Task: estimate the r²SCAN+rVV10 shifted to the HSE06 gap result for Cs2TlI3 [Immm, No. 71].
Answer: energy at which direct absorption first reaches 1 per micrometre 4.14 eV, computed offset of the absorption onset above the band gap 0.01 eV, energy at which direct absorption first reaches 10 per micrometre 4.16 eV, direct absorption coefficient at 589 nm 0.00 per μm and ideal solar cell efficiency η (thickness L = 0.5 μm, direct absorption) 0.0 %

Q: What does r²SCAN+rVV10 give for C4H4Br4O4Pb3 [Pbcn, No. 60]?
A: The electron effective mass along [100] is 0.96 m_e, the electron m* (∥ c) is 1.4 m_e and the effective electron mass in the b direction is 6.6 m_e.

Task: estimate the r²SCAN+rVV10 result for Cs3Ag2BaBr9 [P-3m1, No. 164].
Answer: volume-normalised absorption cross-section of a small spherical particle in water over 400–700 nm 5.8 μm²/μm³ and volume-normalised absorption cross-section of a small spherical particle in water over 700–1350 nm 20 μm²/μm³

Q: What does r²SCAN+rVV10 give for Rb2Th2Se5 [Cmce, No. 64]?
A: The Th quadrupolar coupling constant C_Q (absolute value) is 453 MHz and the highest zero-field quadrupole resonance frequency of the Th nuclei is 130 MHz.

Task: estimate the r²SCAN result for ZnMn10N8 [C2/m, No. 12].
Answer: highest spin moment in any atom-centred sphere 3.32 μB

Q: What does r²SCAN give for Tb3Al [Pm-3m, No. 221]?
A: The volume-normalised absorption cross-section of a small spherical particle in water over 400–700 nm is 21 μm²/μm³ and the volume-normalised absorption cross-section of a small spherical particle in water over 700–1350 nm is 3.5 μm²/μm³.

Task: estimate the r²SCAN+rVV10 result for C4H6N2O [Fdd2, No. 43].
Answer: ⟨q_Bader⟩(C) 0.43 e, ⟨q_Bader⟩(H) 0.23 e, ⟨q_Bader⟩(O) -1.29 e and ⟨q_Bader⟩(N) -0.90 e

Q: What does r²SCAN give for Zr8Ru3Zn [P4/mmm, No. 123]?
A: The elastic constant C11 is 244 GPa, the elastic constant C12 is 80.7 GPa, the elastic constant C13 is 91.4 GPa, the elastic constant C33 is 178 GPa, the elastic constant C44 is 65.6 GPa and the elastic constant C66 is 42.7 GPa.

Q: What does r²SCAN give for Sc3ZrAu4 [R-3m]?
A: The reflectance at 450 nm is 29 %, the reflectance at 550 nm is 32 %, the reflectance at 633 nm is 50 % and the reflectance at 650 nm is 53 %.

Q: What does r²SCAN give for Ba2Ca3Pd4 [P21/c]?
A: The EFG tensor eigenvalue V_zz for Ba is -4.53 ×10²¹ V/m², the barium electric field gradient (EFG) asymmetry parameter is 0.49, the Ba quadrupolar coupling constant C_Q (absolute value) is 25.9 MHz and the highest zero-field quadrupole resonance frequency of the Ba nuclei is 13.4 MHz.

Q: What does r²SCAN give for Sc3AsN [Cmcm, No. 63]?
A: The real relative permittivity (n² − k²) at 633 nm is 3.5 and the imaginary part of the dielectric function at 633 nm is 9.5.

Task: estimate the r²SCAN result for Y2Pd5Au5 [C2/m, No. 12].
Answer: elastic constant C44 48.8 GPa, elastic constant C55 49.6 GPa, elastic constant C66 61.4 GPa, elastic constant C15 2.1 GPa, elastic constant C25 -4.6 GPa and elastic constant C35 0.9 GPa